DFT results

CH6Br3CaP (space group P1)
functional: r2SCAN+rVV10
mean Bader effective charge QB of Ca: 1.54 e
mean Bader effective charge QB of C: -0.79 e
mean Bader effective charge QB of P: 2.69 e
mean Bader effective charge QB of H: -0.19 e
mean Bader effective charge QB of Br: -0.78 e

Zr5RuRh2 (space group Pbam)
functional: r²SCAN
CIE L*: 80
a* coordinate in CIELAB color space: 3
CIELAB b*: 4
C*ab: 5

C10H8CaO11Zn (space group P2/c)
functional: r2SCAN+rVV10 shifted to the HSE06 gap
direct absorption onset at α = 1 μm⁻¹: 4.08 eV
theoretical absorption onset relative to the band gap: 0.08 eV
direct absorption onset at α = 10 μm⁻¹: 4.26 eV
direct absorption coefficient at 589 nm: 0.00 per μm
η_max of an ideal 0.5 μm thick solar cell (direct transitions only): 0.0 %

Th2Pt3CuAl4 (space group P-4m2)
functional: r²SCAN
Th magnetic moment: 0.05 μ_B